DFT results

When monoclinic Ca₂In₃Pd₂ (#12) is calculated with r2SCAN+D3(BJ)-ATM, the volume per atom is 22.6 Å3/atom.